Calculated properties

| Crystal | Symmetry | Theory | Remark | ΔE_mix vs. P42/mnm GeC and P42/mnm SnC [meV/atom] |
|---|---|---|---|---|
| orthorhombic SnGe₃C₄ | Amm2, no. 38 | HSE | doubtful: it includes the strain energy of another functional's geometry | 52.09 |